First-principles data

Q: What does transition-state theory on rev-vdW-DF2//r²SCAN+rVV10 (no better than guessing on published processes) give for the initial uptake of (1-ethyl-1,4-cyclohexadiene)(ethylbenzene)ruthenium with no inhibitor on bare Ru(0001) versus hydroxylated monoclinic ZrO2(-111), with 4.5 bridging OH per nm² (precursor partial pressure 10 Pa) (remark: this method missed its lab check on sticking probabilities; first steps on ideal surfaces, not a film's selectivity; the limits are for a further step that takes 1 s or no time; this approach missed its lab check on selectivity; uptake on Ru(0001) may be too high; uptake on ZrO2 may be too low)?
A: The lower limit of log10 r_uptake(Ru(0001)) − log10 r_uptake(ZrO2) at 150 °C is 12.3, the lower limit of log10 r_uptake(Ru(0001)) − log10 r_uptake(ZrO2) at 250 °C is 11.1, the lower limit of log10 r_uptake(Ru(0001)) − log10 r_uptake(ZrO2) at 350 °C is 10.3, the upper limit of the log10 uptake-rate ratio Ru(0001)/ZrO2 at 150 °C is 17.6, the upper limit of the log10 uptake-rate ratio Ru(0001)/ZrO2 at 250 °C is 18.0 and the upper limit of the log10 uptake-rate ratio Ru(0001)/ZrO2 at 350 °C is 18.2.